* hydroxylated wurtzite ZnO(0001), with 5.6 bridging OH per nm², surface Zn atom (bonded to 4 O; 1.3 Å below the adsorbate-free surface's top heavy atom; one of 2 alike) beside intact adsorbed H2O, coverage 0.92 per nm²: PBEsol ΔSCF on r2SCAN+rVV10 geometries (remark: the slab has an unscreened polarization field; the slab's own field lowers the top's lines by roughly 0.2 eV against the substrate's; a bond of the surface opens) XPS chemical shift of Zn 2p3/2 from the substrate component 0.37 eV
* Ga-N bond breaking by HF(aq) in GaN modeled as a GaCl2(H2O)-NH2 cluster, 3 additional explicit waters, etchant concentration 1 mol/L, via initial coordination of the entering group to the metal: r2SCAN-D4/SMD//B3LYP-D4 (remark: this method missed its lab check; includes the metal's uptake of water; the metal may hold too few waters) ΔG(separated reactants → intermediate) at 25 °C, with the bond still intact and a new ligand other than water on the metal -1.1 kJ mol⁻¹, ΔG(separated reactants → TS2) for Ga–N bond cleavage with transfer of hydrogen at 25 °C 37.4 kJ mol⁻¹
* bare AlN(10-10), C atom (in C4F3; bonded to F and C, and to N of the surface) of reacted hexafluorobutadiene (split into 3 × F (on Al) and C4F3 (on Al and N)), coverage 1.08 per nm²: PBEsol ΔSCF on r2SCAN+rVV10 geometries (remark: not checked against measurements; other products may be lower; less sure, as electrons probably drifted into a level that the hole pulls down) C 1s XPS chemical shift referenced to the C atom bonded to C and 2 F in the free C4F6 molecule -2.78 eV
* amorphous Ga-Zn oxide (Ga:Zn = 1:2), Zn atom (bonded to 4 O; 3.93 Å from the defect) at an O vacancy (charge +2; the missing O was bonded to 1 Ga and 3 Zn; nearest metals Ga at 1.8 Å, Zn at 2.2 Å, Zn at 2.3 Å, Zn at 2.3 Å and Zn at 3.1 Å): HSE06 on r2SCAN geometries (remark: such values missed their lab check; a learned potential made the glass) ⁶⁷Zn quadrupole coupling constant (C_Q) 15.9 MHz
* clean anatase TiO2(101), Cl atom (bonded to H, and to Ti of the surface; donating an H bond to O) of intact adsorbed HCl, at a coverage of 0.86/nm²: r2SCAN ΔSCF on r2SCAN+rVV10 geometries (remark: its lab check passed, but had no case like this) BE(Cl 2p3/2) relative to E_vac of the surface prior to adsorption (single-line experimental calibration) 205.62 eV
* a Ge dangling bond (backed by three Ge) with added OH near the interface of HfO2 on Ge(001), 0.4 Å into the Ge from interface 1, the upper (001) face of Ge against HfO2: r2SCAN (remark: one site in one model; the passivant also bonds to other atoms; this method missed its lab check) r(O-H) at charge 0 1.038 Å, oxygen–hydrogen harmonic stretching wavenumber, charge state 0 2338 1/cm, harmonic O-D stretch wavenumber at charge state 0 1702 1/cm
* near-interface O vacancy with incorporated H in the Si4O5N2/Si(001) stack, 4.7 Å into the a-Si4O5N2 from interface 1: HISS (remark: one site in one model; not checked against measurements) energy released on binding a free H atom, with the defect in charge state 0 both before and after 3.33 eV, energy required to remove H as a free atom with EF at the bottom of the Si conduction band 3.33 eV
* amorphous HfO2 with 6.7 F atoms/nm², surface F atom (bonded to Hf; accepting an H bond from N; 1.7 Å below the adsorbate-free surface's top heavy atom) beside intact adsorbed HNMe2, at a coverage of 0.84/nm²: HSE06 ΔSCF on r2SCAN+rVV10 geometries (remark: its lab check passed, but had no case like this; one small patch, and a learned potential made the glass; the surface is metastable, as it has a lower form; a bond of the surface opens) BE(F 1s) relative to E_vac of the surface prior to adsorption (single-line experimental calibration) 690.41 eV
* gas-phase formation of WO2ClI and SiH2ClI from WO2Cl2 and SiH2I2 via ligand exchange: ωB97X-D3(BJ) entropy of reaction at 298 K and 1 bar 11.4 J/(mol K), zero-point energy difference (products minus reactants) 0.5 kJ mol⁻¹
* h-BN, vacancy–silicon complex (V_{B}–Si_{B}), at the measured lattice, charge -3, spin 1/2, about C1 symmetry, nucleus: B with 4 N at 1.54 to 1.57 Å, 2.94 Å from the atom with the most spin: PBEsol on HSE06 geometries isotropic hyperfine parameter a for ¹¹B 24.9 MHz, axial part b of the boron-11 hyperfine tensor (where A∥ = a + 2b) 3.08 MHz, nuclear quadrupole coupling constant of ¹¹B 0.28 MHz, Voronoi atomic spin population ρ 0.025 electrons
* Rh_i in amorphous Zr2Al2O7, charge: 0, configurational average over supercells: r2SCAN (remark: a learned potential made the glass) Bader charge of Rh at the start of migration 0.22 e, total magnetisation at the starting point of the migration path 1 μ_B, d_min(Rh–X), X = any atom, migration initial state 2.11 Å, strain energy of the glass in the initial state of migration 1.19 eV
* transition state of the gas-phase ligand exchange SiH(N(CH3)2)3 + Zn(C2H5)2 → Si(CH2CH3)(N(CH3)2)3 + ZnH(C2H5), S = 0 pathway: ωB97X-D3(BJ) r_Si–H (breaking bond) 1.56 Å, Mayer bond order of the breaking Si–H bond 0.68, r_Zn–C (breaking bond) 2.23 Å, Mayer bond order of the breaking Zn–C bond 0.36, r(Si–C) for the bond being formed 2.27 Å, Mayer bond order of the incipient Si···C bond 0.67
* CF4 on Pt(111): detailed balance with unit sticking on optB88-vdW//rev-vdW-DF2 (remark: the same calculation in rev-vdW-DF2 missed its lab check on binding energies) log10 of the desorption rate constant in s⁻¹ at 200 °C 12.6, log10 of the desorption rate constant in s⁻¹ at 300 °C 12.8, log10 of the desorption rate constant in s⁻¹ at 400 °C 12.9
* Pmc21 MgZnO2 doped with 2.6×10^21 cm^-3 Ce on Mg sites (12.5% substitution), neutral dopants arranged periodically in an ordered alloy, fixed undoped r2SCAN cell, without spin-orbit interaction: r2SCAN (remark: not checked against measurements; the Fermi level is uncertain) EF relative to the CB edge 1.395 eV
* In-Ga-Zn oxide (amorphous, 1:3:2 metal atomic ratio), O atom (neighbours Ga at 1.82 Å (which has 4 O), Ga at 1.88 Å (4 O), Zn at 1.96 Å (3 O); 2.97 Å from the defect) at an O vacancy (charge 0; the missing O was bonded to 1 In and 2 Zn; nearest metals Zn at 1.8 Å, In at 1.8 Å, Zn at 1.8 Å, In at 3.4 Å and In at 3.4 Å): r2SCAN with half a core hole (remark: such values missed their lab check; a learned potential made the glass) change in oxygen K-edge X-ray absorption onset energy from that of the same atom without the defect -0.37 eV, O K-edge absorption centroid shift relative to the same atom without the defect -0.03 eV
* amorphous In-Ga-Zn oxide (In:Ga:Zn = 10:1:1), O atom (bonded to 4 In; 3.31 Å from the defect) at an O vacancy (charge +2; the missing O was bonded to 2 In and 1 Zn; nearest metals Zn at 1.7 Å, In at 2.5 Å, In at 2.6 Å, In at 3.4 Å and In at 3.5 Å): LAK on r2SCAN geometries (remark: such values missed their lab check; a learned potential made the glass) oxygen-17 quadrupolar coupling C_Q 1.78 MHz